First-principles data

monoclinic cobalt digermanide (CoGe₂) [C2/m], (100)-oriented surface, 7.2 Å thick | r2SCAN | electron work function: 4.69 eV
hexagonal TaNb₂WS₈ [P-6m2], neutral S vacancy defect (site 3 of 4), pure-element reservoirs, 48-atom supercell | PET-OMat-S (machine-learned potential) (remark: doubtful: it includes the strain energy of another functional's geometry) | energy of formation: 2.43 eV